* bare p(2×2) buckled-dimer (100) surface of silicon modified by adding 3.4 chlorine atoms per square nanometer, recoil ejection of Cl from the surface, 1.18 nm² slab at 0 K, outermost Cl launched along the outward normal, 1 bond to substrate Si: HSE06 on r2SCAN geometries (remark: the same calculation in r2SCAN missed its lab check on differences between elements' cohesive energies) vertical dissociation energy for removing a neutral chlorine atom at fixed geometry 4.09 eV